First-principles data

tetragonal CuInSnGeAs4 [No. 82] by HSE06 with spin-orbit coupling => decrease in the HSE06 bandgap on including SOC 0.11 eV
rhombohedral Sr2CrRuO6 [No. 148] by r²SCAN => mass density 6.02 g/cc, signed distance to the hull of all other phases (positive above) -48 meV atom⁻¹, cohesive energy of the solid 5.47 eV/atom
tetragonal MnO [No. 119] by HSE => theoretical smallest direct gap 1.93 eV, mass density 4.50 g/cc [expt.: MnO (manganosite, Fm-3m): density = 5.364 g/cm³]
Co5AsO8 [C2/m] by r2SCAN+U => average volume per atom 10.5 Å³/atom
cubic Ca2MnAl3 [No. 212] by PBEsol+DMFT at 600 K with a fixed double counting => share of the density of states projected onto magnetic ions at the poorer gap edge in dynamical mean-field theory (0 if there is no gap or a wide band sets it) 0.00 %, mean long-time local moment on manganese in dynamical mean-field theory 3.30 μB
cubic Sr3V4O12 [No. 229] by r²SCAN => mass density 5.05 g/cc, signed distance to the hull of all other phases (positive above) 109 meV atom⁻¹, cohesive energy of the solid 5.94 eV/atom, density of states at the Fermi level 0.23 per eV per atom
monoclinic ZnTiSb2O6 [No. 14] by r2SCAN+rVV10 => average volume per atom 11.8 Å³/atom
SnNb2O5 [Pmmm] by r2SCAN+rVV10 => formation energy -2.27 eV/atom